CsCl-type ScRh(221) slab by r2SCAN => work function 3.42 eV